1. underdense amorphous InGaZnO4 of density 5.53 g/cm³, In atom (bonded to 4 O; to 5 O without the defect; 2.19 Å from the defect) at an O vacancy (charge 0; the missing O was bonded to 1 In, 1 Ga and 2 Zn; nearest metals Ga at 1.6 Å, Zn at 1.8 Å, In at 2.2 Å, Zn at 2.6 Å and Ga at 3.5 Å): r2SCAN meta-GGA (remark: such values missed their lab check, which had only other elements; a learned potential made the glass) ¹¹⁵In quadrupolar coupling constant C_Q -172 MHz, electric-field-gradient (EFG) asymmetry η 0.68
2. amorphous indium gallium oxide with an atomic In:Ga ratio of 1:1, In atom (bonded to 6 O; to 5 O without the defect; 2.70 Å from the defect) at interstitial H (charge +1; as a hydroxyl; nearest metals In at 2.7 Å, Ga at 2.7 Å, In at 2.7 Å, Ga at 2.8 Å and In at 2.9 Å): r2SCAN meta-GGA (remark: such values missed their lab check, which had only other elements; a learned potential made the glass; includes a lasting rearrangement of the glass) ¹¹⁵In quadrupolar coupling constant C_Q -167 MHz, electric-field-gradient (EFG) asymmetry η 0.67
3. amorphous InGaZnO_x (In/Ga/Zn molar ratio 2/1/1), In atom (bonded to 5 O at 2.08 to 2.18 Å), defect-free, quenched sample 5: r2SCAN meta-GGA (remark: such values missed their lab check, which had only other elements; a learned potential made the glass) ¹¹⁵In quadrupolar coupling constant C_Q 159 MHz, electric-field-gradient (EFG) asymmetry η 0.66
4. amorphous InGaZnO_x (In/Ga/Zn molar ratio 4/2/3), In atom (bonded to 5 O; 3.61 Å from the defect) at an O vacancy (charge +2; the missing O was bonded to 1 In, 1 Ga and 1 Zn; nearest metals Zn at 2.2 Å, In at 2.2 Å, Ga at 2.3 Å, Zn at 3.3 Å and In at 3.4 Å): HSE06 on r2SCAN geometries (remark: such values missed their lab check, which had only other elements; a learned potential made the glass) ¹¹⁵In quadrupolar coupling constant C_Q 175 MHz
5. a-In2O3, In atom (bonded to 6 O; 3.84 Å from the defect) at interstitial H (charge -1; as H on metal; nearest metals In at 1.9 Å, In at 1.9 Å, In at 2.6 Å, In at 2.6 Å and In at 3.8 Å): HSE06 on r2SCAN geometries (remark: such values missed their lab check, which had only other elements; a learned potential made the glass; usually not the lowest form at this charge) ¹¹⁵In quadrupolar coupling constant C_Q 348 MHz
6. amorphous InGaZnO_x (In/Ga/Zn molar ratio 1/1/2), In atom (bonded to 6 O at 2.11 to 2.48 Å), defect-free, quenched sample 6: r2SCAN meta-GGA (remark: such values missed their lab check, which had only other elements; a learned potential made the glass) ¹¹⁵In quadrupolar coupling constant C_Q 200 MHz, electric-field-gradient (EFG) asymmetry η 0.45
7. amorphous InGaZnO_x (In/Ga/Zn molar ratio 10/1/1), In atom (bonded to 6 O at 2.11 to 2.26 Å), defect-free, quenched sample 2: r2SCAN with semicore states (remark: such values missed their lab check, which had only other elements; a learned potential made the glass) ¹¹⁵In quadrupolar coupling constant C_Q -132 MHz
8. amorphous In-Ga-Zn oxide (In:Ga:Zn = 2:2:1), In atom (bonded to 5 O; 3.30 Å from the defect) at interstitial H (charge -1; as H on metal; nearest metals Ga at 1.8 Å, In at 1.9 Å, Ga at 2.8 Å, In at 3.1 Å and In at 3.3 Å): r2SCAN meta-GGA (remark: such values missed their lab check, which had only other elements; a learned potential made the glass; usually not the lowest form at this charge) ¹¹⁵In quadrupolar coupling constant C_Q 251 MHz, electric-field-gradient (EFG) asymmetry η 0.50
9. amorphous In-Ga-Zn oxide (In:Ga:Zn = 3:1:2), In atom (bonded to 5 O; 2.12 Å from the defect) at an O vacancy (charge +2; the missing O was bonded to 3 In; nearest metals In at 2.1 Å, In at 2.2 Å, In at 2.6 Å, In at 2.7 Å and Zn at 3.6 Å): HSE06 on r2SCAN geometries (remark: such values missed their lab check, which had only other elements; a learned potential made the glass) ¹¹⁵In quadrupolar coupling constant C_Q 214 MHz
10. amorphous indium gallium oxide with an atomic In:Ga ratio of 2:1, In atom (bonded to 5 O; 3.63 Å from the defect) at interstitial H (charge +1; as a hydroxyl; nearest metals Ga at 2.4 Å, In at 2.7 Å, Ga at 2.8 Å, Ga at 3.0 Å and In at 3.2 Å): LAK on r2SCAN geometries (remark: such values missed their lab check, which had only other elements; a learned potential made the glass) ¹¹⁵In quadrupolar coupling constant C_Q 255 MHz
11. amorphous InGaZnO_x (In/Ga/Zn molar ratio 5/1/6), In atom (bonded to 6 O at 2.08 to 2.45 Å), defect-free, quenched sample 3: LAK on r2SCAN geometries (remark: such values missed their lab check, which had only other elements; a learned potential made the glass) ¹¹⁵In quadrupolar coupling constant C_Q 227 MHz
12. amorphous InGaZnO_x (In/Ga/Zn molar ratio 3/2/1), In atom (bonded to 5 O at 2.07 to 2.23 Å), defect-free, quenched sample 1: HSE06 on r2SCAN geometries (remark: such values missed their lab check, which had only other elements; a learned potential made the glass; the sign means little, as η is near 1) ¹¹⁵In quadrupolar coupling constant C_Q 259 MHz